Simulation summary

At the RPBE level, the Σ79 (10 7 3)[-111] symmetric tilt grain boundary in bcc W (remark: the same calculation in r2SCAN missed its lab check) shows a specific grain boundary energy of 2.440 J/m².
According to r²SCAN, the asymmetric 41° grain boundary (1 0 -1 -2)/(-1 6 -5 -16) in hcp Ru (remark: not checked against measurements) has an interfacial energy of the grain boundary of 2.19 J/m².
At the r²SCAN level, the Σ73 (830)[001] symmetric tilt grain boundary in fcc Al (remark: this method missed its lab check) shows an interfacial energy of the grain boundary of 0.685 J/m² and an excess volume per area, ΔV/A of 0.47 angstrom.
At the RPBE level, the asymmetric 48.6° grain boundary (2 -5 0)/(-14 -1 8) (Σ87) in fcc Ir (remark: not checked against measurements) shows an interfacial energy of the grain boundary of 1.83 J/m².